HSE06+D3(BJ) gives a chlorine-for-selenium substitution (site 3 of 7) in triclinic TiMo3Se7Te (P1) (1 in every 14 substituted) a density of states N(E) averaged over approximately EF ± 0.4 eV of 0.144 states/eV per atom.
BEEF-vdW predicts that rhombohedral V3RuTe6 (R-3) (remark: not the ground state) has a density of states N(E) averaged over approximately EF ± 0.4 eV of 0.879 states/eV per atom, a spin polarization near the Fermi level of 69.52 % and a highest spin magnetic moment among all atomic sites of 1.979 Bohr magnetons.
r2SCAN-L predicts that Sc4PtZn2Ga (R-3m) has a density of states N(E) averaged over approximately EF ± 0.4 eV of 0.581 states/eV per atom.
optB86b-vdW predicts that a neutral aluminum vacancy (11-fold site) in gamma1-Cu9Al4 (simulation box of 52 atoms) has a density of states N(E) averaged over approximately EF ± 0.4 eV of 0.239 states/eV per atom.
LDA predicts that Si substituting for C (site 2 of 2) in Sc8C4N (R-3m) (25% Si) (remark: doubtful: the average over energy may be far from the value at the Fermi level itself, and can even change the other way) has a density of states N(E) averaged over approximately EF ± 0.4 eV of 0.698 states/eV per atom.
OFR2 gives a neutral Pt vacancy in CaPt4Si2 (P42/mnm) (28-atom cell) a density of states N(E) averaged over approximately EF ± 0.4 eV of 0.400 states/eV per atom.
r²SCAN predicts that Pb substituting for Rh in Ca2Rh (Fm-3m) (1 in 16) has a density of states N(E) averaged over approximately EF ± 0.4 eV of 0.534 states/eV per atom.
r2SCAN+rVV10 gives monoclinic TiNi2Al5 (P2/m) a density of states N(E) averaged over approximately EF ± 0.4 eV of 0.547 states/eV per atom.
SG4 gives a neutral O interstitial in Ta3AlB8 (P6/mmm) (48-atom cell) a density of states N(E) averaged over approximately EF ± 0.4 eV of 0.231 states/eV per atom.
GGA-PBEsol predicts that a neutral platinum vacancy in tetragonal PtNi3 (I4/mmm) (simulation box of 32 atoms) has a density of states N(E) averaged over approximately EF ± 0.4 eV of 1.492 states/eV per atom, a spin polarization near the Fermi level of -54.79 %, a total spin magnetic moment of the cell of 19.06 Bohr magnetons and a highest spin magnetic moment among all atomic sites of 0.767 Bohr magnetons.
rVV10 predicts that a bromine-for-sulfur substitution (site 4 of 7) in trigonal Hf3TaS7Se (P3m1) (1 in every 28 substituted) (remark: doubtful: the average over energy may be far from the value at the Fermi level itself, and can even change the other way) has a density of states N(E) averaged over approximately EF ± 0.4 eV of 0.188 states/eV per atom.
r²SCAN predicts that a neutral La-on-Mn antisite (site 1 of 3) in La2CuMn3Ge4 (P-4m2) (30-atom cell) has a density of states N(E) averaged over approximately EF ± 0.4 eV of 0.396 states/eV per atom, a spin polarization near the Fermi level of -22.92 %, a total spin magnetic moment of the cell of 30.02 Bohr magnetons and a highest spin magnetic moment among all atomic sites of 3.909 Bohr magnetons.
r²SCAN predicts that Ru substituting for Ir in La3IrO7 (Cmcm) (1 in 4) has a density of states N(E) averaged over approximately EF ± 0.4 eV of 0.171 states/eV per atom, a spin polarization near the Fermi level of -78.53 %, a total spin magnetic moment of the cell of 9 Bohr magnetons and a highest spin magnetic moment among all atomic sites of 1.737 Bohr magnetons.
TM predicts that a molybdenum-for-iridium substitution in hexagonal IrAl3 (P63/mmc) (with 12.5% molybdenum) has a density of states N(E) averaged over approximately EF ± 0.4 eV of 0.211 states/eV per atom.
r²SCAN gives a platinum-for-copper substitution in monoclinic AgCu2O4 (C2/c) (1 in every 8 substituted) a density of states N(E) averaged over approximately EF ± 0.4 eV of 0.351 states/eV per atom.
r2SCAN+D3(BJ) predicts that a sulfur-for-nitrogen substitution (site 5 of 6) in trigonal HfZr4NbN6 (P3m1) (1 in every 18 substituted) has a density of states N(E) averaged over approximately EF ± 0.4 eV of 0.337 states/eV per atom.